Simulation summary

* ionizing collision of an electron with a free CFBr2I molecule producing CBr2I + F⁺ + 2e: r2SCAN-D4//ωB97X-D3(BJ) thermochemical threshold energy at 0 K 21.78 eV
* non-crystalline In2O3, O atom (neighbours In at 2.16 Å (which has 5 O), In at 2.16 Å (5 O), In at 2.23 Å (5 O), In at 2.28 Å (5 O); 2.29 Å from the defect) at an O vacancy (charge +2; the missing O was bonded to 4 In; nearest metals In at 2.2 Å, In at 2.4 Å, In at 2.4 Å, In at 2.7 Å and In at 4.0 Å), smeared by 1 eV, energy axis anchored to the peak position measured for ZnO: r2SCAN with a full core hole (remark: not checked against measurements; a learned potential made the glass) peak cross-section of the O K-edge absorption (1st of 2 peaks) 1.24 Mb, peak cross-section of the O K-edge absorption (2nd of 2 peaks) 0.71 Mb
* 4H-SiC(0001), with one H on each top Si atom, etch step (*C)3SiH + NF2(g) → (*C)3Si• + NHF2(g) (NF2• taking H), 0.98 nm² cell: transition-state theory on HSE06-D3(BJ)//r2SCAN+rVV10 (remark: this method missed its lab check on barriers; on the hexagonally stacked one of this polytype's two terraces; semilocal DFT tends to lower or remove radicals' barriers; the products lie above the transition state) log10 of the rate of crossing the barrier in s⁻¹ (from the gas at 1 Torr, per free site, 25 °C) -9.2, log10 of the rate of crossing the barrier in s⁻¹ (from the gas at 1 Torr, per free site, 250 °C) -4.1, log10 of the rate of crossing the barrier in s⁻¹ (from the gas at 1 Torr, per free site, 600 °C) -1.2, log10 of the rate constant of crossing the barrier in s⁻¹ (from the adsorbed state, 25 °C) -0.6
* Hf in place of one Mo atom in the top plane of the Mo(110) surface: RPBE on rescaled rev-vdW-DF2 geometries (remark: the same calculation in rev-vdW-DF2 missed its lab check on pure metals) substitution energy (Hf taken from solid Hf, Mo returned to solid Mo) -1.00 eV, segregation energy (from the like site 4.4 Å deep, negative if this site is favored) -0.57 eV
* gaseous NiOBr⁻, triplet, anion of: bromooxonickel: ωB97X-D3(BJ) zero-point energy 0.086 eV
* reaction Zr(N(CH3)2)(Cp)* → Zr(Cp)* + N(CH3)2* on Si-terminated ZrSi2(021) (axes c < a < b): harmonic transition-state theory on optB88-vdW//rev-vdW-DF2 (remark: the same calculation in rev-vdW-DF2 missed its lab check on barriers) log10 of the forward rate constant in s⁻¹ (200 °C) 10.1, log10 of the forward rate constant in s⁻¹ (300 °C) 10.6, log10 of the forward rate constant in s⁻¹ (400 °C) 11.0, log10 of the backward rate constant in s⁻¹ (300 °C, per site at unit coverages) 4.5
* amorphous In-Ga-Zn oxide (In:Ga:Zn = 2:1:2), hydroxyl's O at interstitial H (charge +1): r2SCAN with a full core hole (remark: such values missed their lab check; a learned potential made the glass; some sites aren't minima in HSE06; some sites include a lasting rearrangement of the glass) shift of the centroid of the O K-edge absorption (relative to the same atom without the defect, mean over 14 sites) 0.97 eV, shift of the centroid of the O K-edge absorption (relative to the same atom without the defect, lowest of 14 sites) 0.58 eV, shift of the centroid of the O K-edge absorption (relative to the same atom without the defect, highest of 14 sites) 1.45 eV, scatter (1σ) of the shift of the centroid of the O K-edge absorption (over 14 sites) 0.24 eV, shift of the centroid of the O K-edge absorption (relative to the same atom without the defect, mean over the 3 sites where it's bonded to 2 In and 1 Zn) 1.19 eV, shift of the centroid of the O K-edge absorption (relative to the same atom without the defect, mean over the 3 sites where it's bonded to 1 In and 1 Zn) 0.82 eV
* bcc Mo(110) / Ir2Si-terminated MnP-type IrSi(101) junction, from bottom to top, 15:4 cell coincidence, strain no more than 2.7%, close-packed rows aligned: LAK + Landauer transport (remark: the same calculation in r2SCAN missed its lab check on sharp joins of pure metals; an idealized interface; may not be converged; a lower structure may exist) specific resistance 4.75 fΩ m², mean electron reflection probability (incident from the lower Mo) 87.8 %, mean electron reflection probability (incident from the upper IrSi) 40.2 %, Landauer conductance per area 0.1348 ×10¹⁵ S/m²
* reaction Ru(EtCp)2* → Ru(EtCp)* + (EtCp)* on Ru(0001) precovered with 0.6 (EtCp) per nm², surface cell area 1.59 nm²: harmonic transition-state theory on rev-vdW-DF2 (remark: this method missed its lab check on clean surfaces' barriers; any barrier to entering the layer is left out; DFT didn't follow the whole path; may be too fast, as any rise to the separated fragments isn't counted) log10 of the reaction probability per collision from the gas (300 °C, if the layer doesn't block it) -4.5
* gas-phase reaction Ag(NEtMe) → AgH + MeN=CHMe: r2SCAN-D4//PBE0-D3(BJ) (remark: not checked against measurements) reaction enthalpy at 298 K 28.7 kJ/mol
* the reaction CH3C(CH2)NC* → CH2C(CH2)NC* + H* on Ni/Si-terminated NiSi(111): RPBE//rev-vdW-DF2 (remark: the surface itself rearranges; the barrier may be far too high, as the path may not begin at the reactant's lowest pose) activation barrier from the adsorbed reactant 1.34 eV
* dissociative electron ionisation of an isolated BaF molecule into Ba⁺, neutral F and 2 outgoing electrons: ωB97M-V//ωB97X-D3(BJ) (remark: not checked against measurements) thermochemical threshold energy at 0 K 11.11 eV
* dissociative electron attachment to gas-phase YF2 yielding F⁻ and YF: ωB97M-V//ωB97X-D3(BJ) (remark: not checked against measurements) thermochemical threshold energy at 0 K 2.87 eV
* calcium- and zirconium-codoped wurtzite AlN, with 16.7% and 16.7% of cation sites occupied, respectively, fully relaxed, single Al32Ca8Zr8N48 SQS: r2SCAN+rVV10 mean Born effective charge of N (perpendicular to c) -2.75 e, mean Born effective charge of N (along c) -2.87 e
* gas-phase electron-impact dissociative ionization e + BH(OH) → BH⁺ + OH + 2e: B2GP-PLYP-D3(BJ)//ωB97X-D3(BJ) (remark: not checked against measurements) thermochemical threshold energy at 0 K 15.18 eV
* gas-phase dissociative ionization e⁻ + TaCl4(dmae) → TaCl3(dmae)⁺ + Cl + 2 e⁻, dmae: 2-dimethylaminoethoxo: PBE0-D3(BJ)//ωB97X-D3(BJ) (remark: not checked against measurements) thermochemical threshold energy at 0 K 9.93 eV
* cubic Al-Lu compound Al2Lu [Fd-3m], Al-on-Lu antisite defect (Al_Lu): RPBE + dilute-defect thermodynamics (remark: not checked against measurements) effective (Arrhenius) formation energy at 300 °C (stoichiometric crystal) 1.46 eV, effective (Arrhenius) formation energy at 300 °C (0.2 at.% excess Al) 0.00 eV, effective (Arrhenius) formation energy at 300 °C (0.2 at.% excess Lu) 2.91 eV
* zinc-blende Si0.5Ge0.5, Pt_i diffusion, an ordered alloy, path: the lowest for long-range travel, charge 0: r2SCAN meta-GGA (remark: not checked against measurements) migration barrier at a hydrostatic volume change of -1.5% 0.544 eV, migration barrier at a hydrostatic volume change of +1.5% 0.611 eV, migration barrier at -2% biaxial strain in the (001) plane in the most favourable orientation 0.489 eV, migration barrier at +2% biaxial strain in the (001) plane in the most favourable orientation 0.610 eV, migration barrier at -1% strain under uniaxial stress along [110] in the most favourable orientation 0.533 eV, migration barrier at +1% strain under uniaxial stress along [110] in the most favourable orientation 0.562 eV
* the gas-phase reaction Si(NHEt)(OMe)3 → SiH(OMe)3 + HN=CHMe: transition-state theory on ωB97M-V//PBE0-D3(BJ) (remark: not checked against measurements) log10 of the high-pressure rate constant in s⁻¹ (200 °C) -22.4, log10 of the high-pressure rate constant in s⁻¹ (300 °C) -16.2, log10 of the high-pressure rate constant in s⁻¹ (400 °C) -11.8
* the aqueous cleavage of the Ga-Sb bond of Ga(OH)2(H2O)-SbH2 (a cluster model of GaSb) by HF, 3 further explicit waters, etchant at 1 mol/L, a path on which the metal first binds the new group: PBE0-D3(BJ)/SMD//B3LYP-D4 (remark: this method missed its lab check; includes the metal's uptake of water; the metal may hold too few waters) Gibbs energy of the product complex relative to the separated reactants (25 °C) 1.6 kJ/mol
* thermal ALD of Ni2Si on Ni-terminated δ-Ni2Si(100) (axes b < a < c) from Ni(CH2CHCH2)Cp, then SiCl4, then H2, doses: 10 Pa for 2 s then 100 Pa for 10 s then 100 Pa for 10 s, with 5 s purges: a mean-field microkinetic model on optB88-vdW//rev-vdW-DF2 (worse than guessing on published processes) (remark: this model missed its lab check; growth from the precursor alone may be false; the precursor already loosens a ligand as it lands; the model has no sink for the precursor's carbon, so any that stays limits growth; no sign that the precursor is stable; a dose's limit may be the assumed depth at some temperatures) highest temperature of the ALD window (scanned from 50 to 400 °C) 400 °C
* Al-terminated CsCl-type NiAl(100) with one adsorbed Al atom per cell, 131 Å² surface supercell: r2SCAN meta-GGA mean Al-Al bond length between added atoms and the substrate 2.60 Å
* gas-phase dissociative electron attachment e⁻ + Nb(NtBu)Br → NbBr + NtBu⁻: ωB97M-V//ωB97X-D3(BJ) (remark: not checked against measurements) thermochemical threshold energy at 0 K 5.03 eV
* β-Si3N4, vacant N site paired with Al substituting for Si (Vac_N–Al_Si), charge +1, spin 1/2, on the N site with 3 Si at a mean 1.73 Å, about Cs symmetry, nucleus: N with 2 Si at 1.72 Å and 1 Al at 1.77 Å, 3.21 Å from the atom with the most spin: r2SCAN on HSE06 geometries (remark: this charge is never the stable one) quadrupole coupling eQVzz/h of ¹⁴N -1.53 MHz, net spin on the atom (in its Voronoi cell) 0.021 electrons
* 3C-SiC (F-43m) containing 1.5×10²¹ cm⁻³ of substitutional Al_C (3.12% of the C sublattice), periodic neutral impurities, r2SCAN lattice of the undoped host, spin-orbit coupling neglected: r2SCAN meta-GGA (remark: not checked against measurements; the valence band edge is ill-defined) calculated mean energy of the second-lowest majority-spin impurity band in the gap (above the valence band edge) 1.01 eV, calculated bottom of the second-lowest majority-spin impurity band in the gap (above the valence band edge) 0.91 eV, calculated top of the second-lowest majority-spin impurity band in the gap (above the valence band edge) 1.18 eV, filling of the second-lowest majority-spin impurity band in the gap 100 %, share on Al of the second-lowest majority-spin impurity band in the gap 19 %, share on Al's neighbors of the second-lowest majority-spin impurity band in the gap 28 %
* Si(100)-(2×1):OH,H (one pair per dimer, OH confined to one side of the dimer row), reaction Mo(CO)6 → Mo(CO)5* + CO, 1.18 nm² supercell: rev-vdW-DF2//r2SCAN+rVV10 (remark: r2SCAN+rVV10 missed its lab check on barriers) activation barrier (from the adsorbed state) 1.29 eV, transition-state energy (relative to the separated reactants) 0.89 eV
* polar orthorhombic (Pca21) ZrO2 with uncompensated vacancies on 1.56% of the O sites, stress-free, Zr32O63 cell, single domain, axis 1 the long one and 3 along the polarization as counted from fluorite: HSE06 hybrid DFT (remark: not checked against measurements) piezoelectric constant d33 -2.3 pm/V, piezoelectric constant d31 -3.7 pm/V, piezoelectric constant d32 -2.4 pm/V, piezoelectric constant d15 -3.5 pm/V, piezoelectric constant d24 7.2 pm/V, piezoelectric constant d33,f of a clamped film (along c) -4.09 pm/V
* reaction CH3NH2* → CH3NH* + H* on γ-TiAl(110): non-spin-polarized r2SCAN+rVV10//rev-vdW-DF2 (remark: the same calculation in rev-vdW-DF2 missed its lab check; these minima needn't be the lowest) forward barrier from the local minimum just before the transition state 1.059 eV, reverse barrier from the local minimum just after the transition state 0.935 eV
* isolated Co adatom at the A-type step (square microfacet) of Cu(111): r2SCAN+rVV10 distance to the nearest Cu atom (at the step's foot) 2.39 Å, Bader charge (at the step's foot) 0.20 e, magnitude of its Hirshfeld spin moment (at the step's foot) 2.08 μB
* single-silanol-terminated (101) surface of α-cristobalite SiO2 with a hydroxyl density of 4.9 nm⁻², etch step (*O)3SiBr + HCl(g) → (*O)2SiBrCl + *OH (HCl breaking the Si-O back bond), 1.63 nm² surface cell: HSE06-D3(BJ)//r2SCAN+rVV10 with a ωB97M-V cluster correction (remark: r2SCAN+rVV10 missed its lab check on barriers) activation barrier (from the adsorbed state) 1.76 eV, transition-state energy (relative to the separated reactants) 1.42 eV, reverse barrier 0.45 eV
* an SnS-type monolayer of GeSe, at -2% strain along the armchair axis with the other axis held, relaxed from a polar start: r2SCAN+rVV10 (remark: not checked against measurements) valence band maximum relative to the vacuum above (at 0.78 of the way from Γ to X) -4.799 eV, conduction band minimum relative to the vacuum above (at 0.80 of the way from Γ to Y) -3.378 eV
* diamond (C), substitutional W impurity (W_C), charge state +1, 1 unpaired electron: HSE06 hybrid DFT (remark: rough, as its electronic state depends on the k-points; the force constants are rough) stretching force constant between W and C (the 4 nearest C) 38.4 eV/Å²